Formula & Symmetry & System & Functional & Result \\
\hline
orthorhombic IrPdO$_{4}$ & Cmmm, #65 & - & DFT-LDA & density of states within about 0.4 eV of the Fermi energy 0.651 states/eV per atom; max. atomic spin moment m$_{s}$ 0.000 Bohr magnetons \\
monoclinic AlGa$_{3}$TiO$_{8}$ & Cm, #8 & - & r2SCAN meta-GGA & direction-averaged hole mass m$_{h}$ (harmonic mean) 3.025 mₑ; highest Gamma-point phonon wavenumber of the calculated cell 815.7 cm^-1; formation energy referenced to the C2/m phases of Ga$_{4}$TiO$_{8}$ and Al$_{4}$TiO$_{8}$ 1.051 meV per atom \\
cubic MgPdF$_{6}$ & Fm-3m, #225 & - & HSE06 hybrid DFT & calculated lowest direct band-gap energy E$_{dir}$ 3.791 eV \\
In2GaAl2P5 & I-4m2 & - & BLYP & volume per atom 24.0 Å^3/atom \\
orthorhombic Lu$_{2}$ZnSb & Amm2, #38 & - & HSE06 hybrid DFT & density of states within about 0.2 eV of the Fermi energy 0.447 states/eV per atom; Fermi-surface average of v$_{F}$ 4.963 10⁵ m/s \\
Sn2Si3C3 & Pm & - & HSE06 hybrid DFT & density of states within about 0.2 eV of the Fermi energy 0.160 states/eV per atom; Voigt–Reuss–Hill shear modulus 66.83 GPa; E$_{Hill}$ 164.0 GPa; isotropic Poisson ratio (VRH) 0.227; longitudinal acoustic velocity (polycrystalline average) 6.168 km s⁻¹; S-wave velocity of the polycrystalline material 3.666 km s⁻¹ \\
hexagonal barium bromide & P-62m, #189 & +1.5% strain applied along the [1-100] axis & DFT-LDA & calculated lowest direct band-gap energy E$_{dir}$ 3.442 eV \\
orthorhombic barium zincate & Cmcm, #63 & - & r2SCAN meta-GGA & heat of formation -2.26 eV atom⁻¹ \\